First-principles data

- CsLiSc2O4 (R3m): DFT-r2SCAN formation energy from the elements -3.0 eV/atom